Relaxed structures from a DFT study of Si on C's site at the C core of the basal 90° Shockley partial in SiC (P63mc)

They can include metastable forms and reference structures, such as a clean host or a free molecule. Learned potentials proposed many of the starting structures, and made any amorphous part.

The defect in the dipole's cell (C447Si449, charge +2), relaxed in r2SCAN:
896
Lattice="19.5304 -20.1947 -1.4829 17.7455 20.1947 1.5496 0 0 12.3107" pbc="T T T"
C 6.994 -2.991 -0.057
Si 5.31 -2.263 -0.071
C 19.101 -17.971 -0.023
Si 20.893 -17.343 -0.017
C 20.982 -15.451 0.001
C 15.688 -15.427 -0.011
Si 17.46 -14.803 -0.003
Si 22.769 -14.821 0.011
C 17.499 -12.91 0.016
C 22.814 -12.919 0.03
Si 15.736 -12.281 0.015
Si 21.038 -12.284 0.026
C 10.428 -10.423 0.022
C 15.737 -10.4 0.031
C 21.051 -10.39 0.041
Si 13.964 -9.789 0.031
Si 19.271 -9.761 0.04
C 8.647 -7.957 0.006
C 13.943 -7.908 0.046
Si 10.421 -7.373 0.035
C 31.812 -5.315 0.029
Si 6.926 -4.869 -0.02
Si 28.178 -4.573 0.037
C 33.735 -2.811 -0.002
C 28.168 -2.601 0.002
Si 31.965 -2.15 -0.019
Si 26.386 -12.304 0.052
C 26.398 -10.392 0.055
Si 24.617 -9.743 0.052
C 19.25 -7.864 0.056
C 24.615 -7.829 0.064
C 29.972 -7.822 0.052
Si 15.698 -7.265 0.053
Si 21.022 -7.23 0.063
Si 26.398 -7.174 0.066
C 10.414 -5.518 0.056
C 15.643 -5.377 0.074
C 20.967 -5.339 0.083
C 26.382 -5.255 0.08
Si 12.14 -4.835 0.073
Si 17.393 -4.731 0.081
Si 22.737 -4.692 0.092
C 12.078 -2.939 0.112
C 17.269 -2.835 0.101
C 22.618 -2.799 0.121
Si 10.32 -2.419 0.141
Si 15.475 -2.226 0.105
Si 20.794 -2.188 0.112
Si 26.224 -2.076 0.131
C 15.224 -0.337 0.121
C 20.574 -0.304 0.131
Si 18.772 0.323 0.117
Si 13.397 0.279 0.175
Si 24.047 0.368 0.191
C 25.84 -0.222 0.298
C 9.864 -0.573 0.456
C 8.312 -0.559 1.115
C 29.62 -0.196 1.304
C 2.911 -0.318 1.443
Si 4.717 0.299 1.421
Si 31.409 0.384 1.428
Si 18.239 -17.332 1.516
C 23.654 -15.468 1.548
C 18.327 -15.442 1.534
Si 14.831 -14.781 1.531
Si 20.105 -14.81 1.541
Si 7.766 -7.362 1.541
C 7.78 -5.5 1.526
C 4.428 -2.879 1.472
C 30.997 -2.759 1.533
Si 7.886 -2.402 1.458
Si 2.7 -2.216 1.472
Si 34.665 -2.185 1.532
Si 29.206 -2.051 1.501
C 34.877 -0.292 1.497
Si 36.676 0.333 1.516
C 4.925 2.188 1.46
C 31.585 2.272 1.501
Si 6.756 2.787 1.475
Si 33.357 2.88 1.516
Si 28.165 3.017 1.525
C 6.814 4.686 1.51
C 28.178 4.865 1.541
Si 29.947 5.445 1.54
C 12.206 9.782 1.55
Si 10.429 10.446 1.544
C 15.799 12.311 1.532
C 21.097 12.281 1.538
Si 17.582 12.931 1.531
Si 22.867 12.878 1.54
Si 12.241 12.979 1.529
C 17.642 14.825 1.512
C 22.903 14.759 1.521
Si 19.429 15.449 1.51
Si 14.097 15.487 1.507
C 19.551 17.348 1.485
Si 17.803 17.994 1.482
C 14.857 -12.898 1.551
C 20.15 -12.913 1.561
C 25.487 -12.941 1.584
Si 13.091 -12.28 1.551
Si 18.381 -12.284 1.559
Si 23.709 -12.289 1.574
C 13.088 -10.412 1.565
C 18.388 -10.395 1.575
C 23.724 -10.387 1.586
Si 11.314 -9.818 1.563
Si 16.614 -9.769 1.574
Si 21.94 -9.752 1.584
Si 27.29 -9.739 1.596
C 11.303 -7.954 1.571
C 16.589 -7.878 1.589
C 21.927 -7.85 1.6
C 27.295 -7.815 1.602
Si 13.056 -7.31 1.585
Si 18.353 -7.245 1.597
Si 23.706 -7.207 1.606
Si 29.078 -7.166 1.59
C 13.02 -5.43 1.607
C 18.294 -5.356 1.616
C 23.664 -5.31 1.625
C 29.091 -5.234 1.577
Si 9.543 -4.93 1.595
Si 14.755 -4.76 1.617
Si 20.054 -4.715 1.624
Si 30.922 -4.658 1.565
Si 25.444 -4.644 1.629
C 14.649 -2.862 1.645
C 19.931 -2.821 1.646
Si 18.125 -2.204 1.641
C 10.501 2.089 1.641
C 15.935 2.201 1.632
C 21.249 2.228 1.639
C 26.429 2.387 1.637
Si 12.303 2.78 1.635
Si 17.705 2.838 1.628
Si 22.988 2.874 1.641
C 12.235 4.675 1.595
C 17.614 4.726 1.604
C 22.92 4.758 1.608
Si 8.62 5.303 1.566
Si 14.024 5.338 1.596
Si 19.381 5.365 1.603
Si 24.664 5.426 1.595
C 8.635 7.226 1.555
C 13.991 7.242 1.575
C 19.338 7.257 1.581
C 24.642 7.297 1.577
C 29.953 7.315 1.559
Si 12.206 7.873 1.567
Si 17.56 7.881 1.576
Si 22.869 7.89 1.579
Si 28.179 7.912 1.562
C 17.55 9.772 1.557
C 22.855 9.764 1.564
Si 15.777 10.411 1.551
Si 21.087 10.393 1.557
Si 26.396 10.37 1.566
C 9.558 -3.09 1.652
C 25.349 -2.746 1.666
Si 12.87 -2.271 1.663
Si 23.487 -2.157 1.664
C 12.56 -0.381 1.742
C 17.91 -0.317 1.651
C 23.218 -0.28 1.715
Si 16.099 0.31 1.658
Si 21.421 0.337 1.673
Si 10.7 0.195 1.899
Si 26.622 0.542 1.881
Si 7.48 0.215 2.801
Si 28.831 0.546 2.807
C 5.621 -0.36 2.91
C 7.013 -2.979 3.008
Si 5.329 -2.258 2.996
C 32.235 -0.264 2.981
Si 2.063 0.323 2.988
Si 34.03 0.348 3.029
C 7.683 2.107 2.992
C 2.237 2.214 3.003
C 29.007 2.392 3.043
Si 4.045 2.833 3.004
Si 30.765 2.94 3.047
C 14.974 14.842 3.049
Si 16.775 15.465 3.047
C 16.894 17.363 3.025
C 19.1 -17.97 3.054
Si 20.892 -17.341 3.058
C 15.688 -15.427 3.067
C 20.981 -15.449 3.078
Si 17.46 -14.803 3.075
Si 22.769 -14.82 3.086
C 17.499 -12.91 3.094
C 22.813 -12.918 3.107
Si 15.736 -12.281 3.093
Si 21.038 -12.284 3.104
Si 26.386 -12.302 3.127
C 10.428 -10.425 3.097
C 15.737 -10.401 3.108
C 21.051 -10.39 3.119
C 26.398 -10.391 3.132
Si 13.965 -9.789 3.107
Si 19.271 -9.761 3.118
Si 24.617 -9.742 3.129
C 8.649 -7.959 3.083
C 13.944 -7.908 3.12
C 19.25 -7.864 3.133
C 24.614 -7.828 3.142
C 29.972 -7.821 3.13
Si 10.423 -7.373 3.108
Si 15.699 -7.266 3.13
Si 21.022 -7.231 3.141
Si 26.398 -7.173 3.144
C 10.415 -5.517 3.128
C 31.811 -5.315 3.107
Si 6.933 -4.862 3.05
Si 12.144 -4.833 3.15
Si 28.178 -4.573 3.114
C 33.734 -2.811 3.076
C 28.167 -2.601 3.079
Si 31.964 -2.15 3.059
C 34.203 2.238 3.054
Si 9.541 2.707 3.137
C 9.527 4.633 3.117
C 14.937 4.713 3.14
C 20.276 4.737 3.146
C 25.544 4.828 3.135
C 30.812 4.813 3.074
Si 5.923 5.342 3.05
Si 11.322 5.309 3.126
Si 16.714 5.357 3.138
Si 22.032 5.379 3.142
Si 27.3 5.46 3.09
C 11.31 7.226 3.107
C 16.671 7.254 3.118
C 21.995 7.265 3.121
C 27.293 7.321 3.098
Si 9.531 7.878 3.093
Si 14.887 7.879 3.111
Si 20.22 7.882 3.117
Si 25.519 7.905 3.112
C 9.537 9.794 3.083
C 14.882 9.776 3.092
C 20.206 9.767 3.099
C 25.51 9.768 3.105
Si 13.106 10.423 3.086
Si 18.438 10.404 3.092
Si 23.737 10.379 3.1
C 13.126 12.332 3.07
C 18.456 12.3 3.073
C 23.738 12.256 3.083
Si 14.919 12.947 3.067
Si 20.231 12.915 3.073
C 20.286 14.806 3.054
Si 22.062 15.415 3.054
C 15.647 -5.379 3.15
C 20.967 -5.339 3.159
C 26.382 -5.255 3.158
Si 17.396 -4.731 3.158
Si 22.737 -4.693 3.169
C 12.088 -2.94 3.193
C 17.278 -2.837 3.179
C 22.619 -2.8 3.198
Si 10.327 -2.424 3.22
Si 15.489 -2.224 3.184
Si 20.794 -2.188 3.188
Si 26.223 -2.076 3.208
C 15.256 -0.335 3.208
C 20.575 -0.305 3.205
Si 13.44 0.281 3.245
Si 18.774 0.323 3.189
C 13.247 2.172 3.178
C 18.606 2.214 3.17
C 23.865 2.258 3.187
Si 15.027 2.824 3.168
Si 20.36 2.851 3.172
Si 25.569 2.966 3.173
Si 24.046 0.368 3.269
C 25.839 -0.222 3.376
C 9.898 -0.588 3.53
C 8.324 -0.562 4.229
C 29.619 -0.196 4.382
C 4.44 -2.874 4.546
Si 7.896 -2.405 4.531
Si 2.711 -2.216 4.545
C 2.944 -0.318 4.516
Si 4.774 0.293 4.482
Si 31.408 0.384 4.506
C 4.942 2.183 4.535
Si 6.776 2.77 4.542
C 18.003 19.891 4.539
Si 18.239 -17.332 4.593
C 23.655 -15.467 4.621
C 18.327 -15.442 4.611
Si 14.832 -14.781 4.609
Si 20.105 -14.81 4.619
C 14.858 -12.899 4.628
C 20.15 -12.913 4.638
Si 13.092 -12.282 4.628
Si 18.381 -12.284 4.636
C 13.09 -10.415 4.641
Si 11.316 -9.825 4.636
C 11.308 -7.964 4.641
Si 7.766 -7.365 4.616
C 7.781 -5.503 4.6
Si 30.922 -4.658 4.643
C 30.997 -2.758 4.61
Si 34.665 -2.185 4.61
Si 29.206 -2.051 4.579
C 34.876 -0.292 4.574
Si 36.674 0.334 4.59
C 31.585 2.272 4.578
Si 33.357 2.88 4.594
Si 28.165 3.016 4.603
C 6.823 4.676 4.587
C 28.178 4.865 4.618
Si 8.624 5.307 4.634
Si 29.947 5.445 4.617
C 8.635 7.23 4.63
C 29.954 7.314 4.636
Si 12.208 7.877 4.642
Si 28.179 7.911 4.638
C 12.207 9.784 4.627
C 17.55 9.773 4.634
C 22.855 9.763 4.641
Si 10.43 10.447 4.621
Si 15.777 10.412 4.627
Si 21.088 10.394 4.635
Si 26.397 10.369 4.642
C 15.799 12.312 4.609
C 21.099 12.282 4.615
Si 17.582 12.932 4.608
Si 22.869 12.88 4.617
Si 12.241 12.979 4.607
C 17.642 14.825 4.59
C 22.908 14.762 4.598
Si 19.43 15.449 4.588
Si 14.096 15.487 4.585
C 19.551 17.349 4.565
Si 17.805 17.995 4.561
C 25.487 -12.939 4.659
Si 23.708 -12.288 4.65
C 18.389 -10.395 4.652
C 23.724 -10.386 4.664
Si 16.614 -9.77 4.651
Si 21.94 -9.752 4.662
Si 27.29 -9.739 4.673
C 16.589 -7.879 4.667
C 21.927 -7.85 4.677
C 27.295 -7.815 4.68
Si 13.059 -7.315 4.659
Si 18.354 -7.246 4.675
Si 23.705 -7.207 4.684
Si 29.078 -7.165 4.668
C 13.026 -5.436 4.681
C 18.296 -5.357 4.694
C 23.664 -5.31 4.702
C 29.091 -5.234 4.655
Si 9.546 -4.942 4.668
Si 14.76 -4.762 4.693
Si 20.056 -4.715 4.702
Si 25.444 -4.644 4.707
C 9.564 -3.103 4.726
C 14.661 -2.864 4.721
C 19.936 -2.822 4.724
C 25.349 -2.746 4.744
Si 12.886 -2.272 4.735
Si 18.134 -2.204 4.719
Si 23.486 -2.157 4.742
C 17.93 -0.317 4.729
Si 16.132 0.312 4.73
C 10.519 2.087 4.714
C 15.945 2.204 4.708
C 21.247 2.228 4.717
C 26.429 2.386 4.714
Si 12.319 2.786 4.706
Si 17.711 2.841 4.705
Si 22.987 2.874 4.719
C 12.241 4.681 4.673
C 17.618 4.728 4.681
C 22.92 4.758 4.685
Si 14.029 5.343 4.672
Si 19.384 5.366 4.68
Si 24.663 5.426 4.672
C 13.993 7.246 4.653
C 19.34 7.258 4.659
C 24.641 7.297 4.654
Si 17.562 7.883 4.653
Si 22.868 7.89 4.656
C 12.601 -0.377 4.818
C 23.216 -0.28 4.793
Si 21.418 0.337 4.751
Si 10.747 0.191 4.923
Si 26.622 0.542 4.958
Si 7.538 0.215 5.925
Si 28.83 0.546 5.885
C 5.661 -0.361 6.007
Si 2.061 0.324 6.05
C 19.101 -17.97 6.13
Si 20.893 -17.342 6.133
C 15.688 -15.427 6.145
Si 6.932 -4.873 6.124
C 7.014 -2.983 6.079
Si 5.335 -2.259 6.073
Si 31.964 -2.15 6.136
C 32.235 -0.264 6.059
Si 34.03 0.349 6.106
C 7.708 2.107 6.087
C 2.238 2.215 6.074
C 34.203 2.238 6.132
C 29.007 2.392 6.121
Si 4.045 2.836 6.07
Si 30.765 2.94 6.124
Si 5.924 5.345 6.119
C 13.126 12.332 6.148
Si 14.919 12.947 6.145
Si 20.232 12.915 6.15
C 14.974 14.842 6.127
C 20.288 14.807 6.13
Si 22.066 15.417 6.128
Si 16.775 15.465 6.125
C 16.893 17.363 6.102
C 20.982 -15.45 6.154
Si 17.46 -14.803 6.153
Si 22.77 -14.82 6.162
C 17.5 -12.91 6.172
C 22.814 -12.919 6.184
Si 15.736 -12.281 6.17
Si 21.038 -12.284 6.181
Si 26.386 -12.303 6.204
C 10.429 -10.424 6.176
C 15.738 -10.401 6.186
C 21.051 -10.39 6.197
C 26.398 -10.391 6.209
Si 13.965 -9.791 6.184
Si 19.271 -9.761 6.195
Si 24.617 -9.742 6.206
C 8.648 -7.965 6.16
C 13.944 -7.911 6.197
C 19.25 -7.864 6.212
C 24.614 -7.828 6.22
C 29.972 -7.821 6.208
Si 10.428 -7.396 6.177
Si 15.7 -7.268 6.208
Si 21.022 -7.231 6.219
Si 26.398 -7.173 6.222
C 10.428 -5.552 6.188
C 15.649 -5.38 6.228
C 20.967 -5.339 6.238
C 26.382 -5.255 6.235
C 31.811 -5.315 6.185
Si 12.15 -4.849 6.222
Si 17.399 -4.733 6.236
Si 22.737 -4.693 6.247
Si 28.178 -4.573 6.192
C 33.734 -2.811 6.154
C 28.167 -2.601 6.157
Si 9.561 2.741 6.19
Si 15.043 2.834 6.242
C 9.532 4.652 6.186
C 14.944 4.721 6.217
C 20.276 4.737 6.224
C 25.544 4.828 6.212
C 30.812 4.813 6.151
Si 11.329 5.323 6.199
Si 16.72 5.362 6.215
Si 22.032 5.379 6.22
Si 27.3 5.46 6.168
C 11.313 7.234 6.183
C 16.674 7.257 6.195
C 21.995 7.265 6.198
C 27.294 7.321 6.176
Si 9.531 7.88 6.17
Si 14.891 7.884 6.187
Si 20.221 7.882 6.195
Si 25.519 7.904 6.189
C 9.536 9.795 6.161
C 14.883 9.779 6.169
C 20.206 9.767 6.176
C 25.509 9.766 6.182
Si 13.106 10.424 6.163
Si 18.438 10.404 6.17
Si 23.736 10.378 6.177
C 18.457 12.3 6.15
C 23.738 12.254 6.16
C 12.104 -2.955 6.262
C 17.286 -2.838 6.257
C 22.619 -2.8 6.276
Si 10.348 -2.46 6.282
Si 15.501 -2.225 6.258
Si 20.795 -2.188 6.268
Si 26.223 -2.076 6.286
C 15.295 -0.334 6.275
C 20.575 -0.305 6.287
Si 13.509 0.295 6.293
Si 18.775 0.323 6.272
Si 24.045 0.368 6.347
C 13.267 2.185 6.252
C 18.605 2.215 6.25
C 23.865 2.258 6.264
Si 20.36 2.851 6.251
Si 25.569 2.966 6.251
C 25.838 -0.222 6.454
C 9.982 -0.607 6.609
C 8.445 -0.616 7.39
C 29.619 -0.196 7.46
Si 4.723 0.303 7.529
C 4.436 -2.876 7.618
Si 7.907 -2.465 7.602
Si 2.704 -2.217 7.618
C 2.919 -0.318 7.58
C 34.877 -0.292 7.65
Si 31.408 0.384 7.583
C 4.934 2.188 7.605
Si 6.761 2.797 7.602
C 19.553 17.348 7.637
Si 17.805 17.995 7.635
C 18.003 19.891 7.609
Si 18.24 -17.333 7.67
C 23.655 -15.468 7.699
C 18.327 -15.443 7.689
Si 14.832 -14.781 7.686
Si 20.106 -14.81 7.696
C 14.858 -12.898 7.706
C 20.151 -12.913 7.716
C 25.487 -12.938 7.736
Si 13.092 -12.281 7.706
Si 18.381 -12.284 7.714
Si 23.708 -12.288 7.728
C 13.089 -10.413 7.72
C 18.388 -10.396 7.73
C 23.724 -10.386 7.741
Si 11.314 -9.823 7.719
Si 16.614 -9.77 7.729
Si 21.94 -9.752 7.74
C 11.304 -7.959 7.727
C 16.588 -7.878 7.746
Si 7.757 -7.382 7.693
Si 13.059 -7.321 7.738
Si 29.078 -7.166 7.746
C 7.766 -5.527 7.677
C 29.091 -5.234 7.733
Si 9.54 -5.016 7.716
Si 30.922 -4.658 7.721
C 9.55 -3.215 7.73
C 30.997 -2.758 7.688
Si 34.665 -2.185 7.686
Si 29.206 -2.051 7.657
Si 36.676 0.334 7.664
C 10.564 2.178 7.747
C 31.585 2.272 7.656
Si 33.357 2.88 7.672
Si 28.165 3.016 7.681
C 6.819 4.689 7.658
C 12.257 4.714 7.749
C 28.178 4.865 7.696
Si 8.625 5.308 7.709
Si 24.664 5.426 7.75
Si 29.948 5.445 7.695
C 8.636 7.229 7.709
C 13.999 7.256 7.73
C 19.34 7.258 7.737
C 24.642 7.296 7.732
C 29.954 7.314 7.714
Si 12.209 7.879 7.721
Si 17.562 7.884 7.732
Si 22.868 7.888 7.733
Si 28.18 7.911 7.716
C 12.207 9.785 7.705
C 17.551 9.773 7.713
C 22.854 9.761 7.717
Si 10.429 10.447 7.699
Si 15.777 10.412 7.706
Si 21.087 10.393 7.712
Si 26.396 10.364 7.719
C 15.799 12.313 7.687
C 21.098 12.282 7.693
Si 17.583 12.932 7.686
Si 22.868 12.877 7.694
Si 12.241 12.979 7.685
C 17.643 14.825 7.667
C 22.907 14.761 7.673
Si 19.431 15.449 7.663
Si 14.096 15.487 7.662
Si 27.29 -9.739 7.751
C 21.927 -7.85 7.755
C 27.295 -7.815 7.757
Si 18.353 -7.246 7.753
Si 23.705 -7.207 7.761
C 13.029 -5.445 7.756
C 18.295 -5.357 7.773
C 23.664 -5.31 7.78
Si 14.763 -4.764 7.769
Si 20.055 -4.715 7.781
Si 25.444 -4.644 7.785
C 14.665 -2.864 7.795
C 19.934 -2.822 7.804
C 25.349 -2.746 7.822
Si 12.895 -2.278 7.798
Si 18.131 -2.204 7.801
Si 23.486 -2.157 7.82
C 12.689 -0.366 7.85
C 17.922 -0.317 7.815
Si 16.121 0.312 7.821
Si 21.419 0.337 7.831
Si 10.977 0.353 7.819
C 15.941 2.205 7.792
C 21.248 2.228 7.795
C 26.429 2.387 7.792
Si 12.356 2.842 7.774
Si 17.71 2.841 7.786
Si 22.988 2.874 7.797
C 17.617 4.728 7.76
C 22.92 4.758 7.763
Si 14.041 5.36 7.75
Si 19.384 5.366 7.759
C 23.216 -0.28 7.872
Si 26.622 0.542 8.036
Si 28.831 0.546 8.963
Si 5.316 -2.276 9.15
C 5.529 -0.362 9.07
C 32.236 -0.264 9.136
Si 2.055 0.324 9.129
Si 7.245 0.337 9.105
C 19.101 -17.971 9.208
Si 20.893 -17.343 9.213
C 20.982 -15.451 9.232
C 15.689 -15.427 9.222
Si 17.46 -14.803 9.23
Si 22.77 -14.82 9.242
C 17.5 -12.91 9.249
Si 15.736 -12.281 9.248
C 8.646 -7.962 9.24
Si 6.934 -4.872 9.205
C 7.016 -2.977 9.16
C 33.735 -2.811 9.231
C 28.167 -2.601 9.235
Si 31.965 -2.15 9.214
Si 9.455 -0.564 9.229
Si 34.032 0.348 9.183
C 7.659 2.148 9.158
C 2.236 2.213 9.152
C 34.204 2.238 9.209
C 29.007 2.392 9.198
Si 4.04 2.836 9.151
Si 30.765 2.94 9.202
C 30.812 4.813 9.229
Si 5.921 5.349 9.198
Si 27.3 5.46 9.246
Si 9.53 7.879 9.248
C 9.536 9.795 9.239
C 14.883 9.779 9.249
Si 13.106 10.424 9.242
Si 18.438 10.404 9.249
C 23.731 12.246 9.238
C 13.126 12.332 9.226
C 18.456 12.3 9.229
Si 14.919 12.947 9.223
Si 20.231 12.915 9.228
C 14.975 14.842 9.205
C 20.288 14.807 9.207
Si 22.065 15.414 9.204
Si 16.775 15.465 9.202
C 16.894 17.363 9.178
C 22.814 -12.919 9.262
Si 21.038 -12.284 9.259
Si 26.386 -12.304 9.283
C 10.428 -10.424 9.255
C 15.737 -10.401 9.264
C 21.051 -10.39 9.275
C 26.398 -10.392 9.287
Si 13.964 -9.79 9.263
Si 19.271 -9.761 9.273
Si 24.617 -9.743 9.284
C 13.943 -7.909 9.279
C 19.25 -7.864 9.29
C 24.614 -7.829 9.297
C 29.972 -7.822 9.285
Si 10.422 -7.383 9.269
Si 15.698 -7.267 9.287
Si 21.022 -7.231 9.297
Si 26.398 -7.174 9.3
C 10.413 -5.526 9.287
C 15.645 -5.379 9.308
C 20.967 -5.339 9.316
C 26.382 -5.255 9.313
C 31.812 -5.315 9.263
Si 12.157 -4.864 9.296
Si 17.395 -4.731 9.315
Si 22.737 -4.693 9.325
Si 28.178 -4.573 9.27
C 12.101 -2.969 9.322
C 17.276 -2.836 9.338
Si 10.317 -2.632 9.285
Si 15.486 -2.223 9.342
Si 20.794 -2.188 9.346
C 13.246 2.186 9.336
C 18.605 2.215 9.33
C 23.865 2.258 9.342
Si 9.559 2.722 9.272
Si 15.035 2.83 9.326
Si 20.36 2.851 9.329
Si 25.569 2.967 9.329
C 9.528 4.635 9.265
C 14.94 4.718 9.296
C 20.276 4.737 9.303
C 25.544 4.828 9.29
Si 11.327 5.32 9.28
Si 16.718 5.36 9.295
Si 22.032 5.379 9.298
C 11.31 7.231 9.262
C 16.673 7.256 9.273
C 21.995 7.265 9.276
C 27.294 7.321 9.254
Si 14.89 7.884 9.268
Si 20.221 7.882 9.273
Si 25.519 7.904 9.267
C 20.207 9.767 9.255
C 25.509 9.766 9.261
Si 23.733 10.373 9.255
C 22.619 -2.799 9.355
Si 26.223 -2.076 9.364
C 15.255 -0.333 9.374
C 20.574 -0.304 9.366
Si 13.448 0.298 9.401
Si 18.773 0.323 9.353
Si 24.046 0.368 9.425
C 25.839 -0.222 9.532
C 8.069 -0.527 10.502
C 29.62 -0.196 10.537
Si 18.24 -17.333 10.749
C 4.432 -2.877 10.701
Si 7.853 -2.414 10.717
Si 2.699 -2.22 10.7
Si 29.207 -2.051 10.734
C 2.902 -0.32 10.67
C 34.877 -0.292 10.728
Si 4.692 0.303 10.664
Si 36.675 0.333 10.744
Si 31.409 0.384 10.661
C 4.924 2.189 10.689
C 31.585 2.272 10.734
Si 6.746 2.813 10.718
Si 33.358 2.88 10.749
C 6.813 4.697 10.741
C 17.643 14.825 10.744
Si 19.43 15.449 10.741
Si 14.097 15.487 10.74
C 19.552 17.349 10.714
Si 17.804 17.994 10.712
C 18.001 19.891 10.686
C 23.653 -15.466 10.779
C 18.328 -15.443 10.767
Si 14.832 -14.781 10.764
Si 20.106 -14.811 10.774
C 14.857 -12.898 10.784
C 20.151 -12.913 10.794
C 25.486 -12.937 10.817
Si 13.091 -12.28 10.784
Si 18.381 -12.284 10.792
Si 23.708 -12.287 10.807
C 13.089 -10.413 10.799
C 18.388 -10.395 10.808
C 23.724 -10.386 10.819
Si 11.314 -9.821 10.797
Si 16.614 -9.77 10.807
Si 21.94 -9.752 10.817
Si 27.29 -9.74 10.829
C 11.303 -7.957 10.808
C 16.588 -7.878 10.824
C 21.927 -7.85 10.833
C 27.295 -7.816 10.835
Si 7.764 -7.365 10.773
Si 13.057 -7.316 10.821
Si 18.353 -7.245 10.831
Si 23.706 -7.207 10.839
Si 29.078 -7.166 10.823
C 7.775 -5.5 10.76
C 13.02 -5.437 10.843
C 29.091 -5.234 10.811
Si 9.537 -4.944 10.836
Si 14.753 -4.761 10.849
Si 30.923 -4.658 10.798
C 30.998 -2.758 10.766
Si 34.665 -2.185 10.764
Si 28.165 3.017 10.758
C 12.234 4.682 10.828
C 17.615 4.727 10.839
C 22.92 4.758 10.841
C 28.178 4.865 10.774
Si 8.623 5.304 10.794
Si 14.027 5.343 10.829
Si 19.383 5.366 10.837
Si 24.664 5.426 10.828
Si 29.948 5.445 10.773
C 8.636 7.226 10.786
C 13.992 7.245 10.807
C 19.339 7.258 10.815
C 24.642 7.297 10.81
C 29.954 7.315 10.792
Si 12.206 7.875 10.801
Si 17.561 7.882 10.81
Si 22.868 7.888 10.812
Si 28.179 7.911 10.795
C 12.206 9.783 10.783
C 17.55 9.772 10.791
C 22.854 9.761 10.798
Si 10.429 10.446 10.777
Si 15.777 10.412 10.785
Si 21.087 10.393 10.791
Si 26.396 10.366 10.799
C 15.799 12.312 10.766
C 21.098 12.282 10.771
Si 17.583 12.932 10.764
Si 22.868 12.878 10.772
Si 12.241 12.979 10.763
C 22.907 14.763 10.752
C 18.294 -5.356 10.851
C 23.664 -5.31 10.858
Si 20.054 -4.715 10.859
Si 25.444 -4.644 10.863
C 9.545 -3.091 10.887
C 14.636 -2.859 10.873
C 19.931 -2.821 10.881
C 25.349 -2.746 10.9
Si 12.848 -2.284 10.885
Si 18.127 -2.203 10.878
Si 23.486 -2.157 10.898
C 12.491 -0.387 10.935
C 17.916 -0.316 10.892
C 23.217 -0.28 10.95
Si 16.11 0.311 10.899
Si 21.42 0.338 10.908
C 10.493 2.116 10.876
C 15.938 2.203 10.87
C 21.248 2.228 10.873
C 26.429 2.387 10.87
Si 12.319 2.794 10.864
Si 17.707 2.84 10.864
Si 22.988 2.874 10.875
Si 26.622 0.542 11.113
Si 10.676 0.282 11.218
Si 28.831 0.546 12.04
Si 7.367 0.241 12.087
C 5.556 -0.357 12.174
C 32.236 -0.264 12.214
Si 2.05 0.323 12.221
C 7.654 2.121 12.233
C 2.234 2.213 12.233
Si 4.038 2.837 12.24
Si 34.032 0.348 12.262
C 34.204 2.237 12.287
C 29.007 2.392 12.276
Si 30.766 2.94 12.28
C 30.812 4.813 12.307
Si 5.92 5.351 12.285
Si 27.3 5.46 12.323
C 11.309 7.225 12.34
C 27.294 7.321 12.332
Si 9.53 7.876 12.327
Si 14.887 7.879 12.345
Si 25.519 7.905 12.345
C 9.536 9.793 12.316
C 14.882 9.775 12.326
C 20.206 9.766 12.332
C 25.509 9.767 12.339
Si 13.105 10.422 12.32
Si 18.438 10.404 12.326
Si 23.736 10.378 12.333
C 13.126 12.331 12.304
C 18.456 12.3 12.306
C 23.737 12.255 12.316
Si 14.919 12.947 12.301
Si 20.231 12.914 12.306
C 14.975 14.842 12.282
C 20.286 14.807 12.286
Si 22.064 15.413 12.285
Si 16.775 15.465 12.28
C 16.894 17.363 12.257
C 13.235 2.168 12.411
C 18.605 2.215 12.406
C 23.866 2.258 12.42
Si 9.516 2.72 12.387
Si 15.023 2.822 12.402
Si 20.36 2.851 12.406
Si 25.57 2.967 12.406
C 9.52 4.636 12.35
C 14.933 4.71 12.373
C 20.275 4.736 12.38
C 25.545 4.828 12.368
Si 11.32 5.309 12.362
Si 16.713 5.356 12.372
Si 22.032 5.379 12.376
C 16.67 7.253 12.351
C 21.995 7.265 12.354
Si 20.22 7.882 12.351
C 17.997 19.891 13.769
